With HSE06, we obtain for an O vacancy with added H near the interface of orthorhombic Hf0.5Zr0.5O2(100) on amorphous SiO2 (depth into orthorhombic Hf$_{0.5}$Zr$_{0.5}$O$_2$ from interface 1: 0.7 Å) (remark: one site in one model; a metastable level; the passivant doesn't stay bonded at the defect; includes a wider rearrangement of the stack; its depth differs with its charge; this method missed its lab check) an E$_t$ − E$_V$ (+3/+2, o-Hf$_{0.5}$Zr$_{0.5}$O$_2$) of 5.04 eV.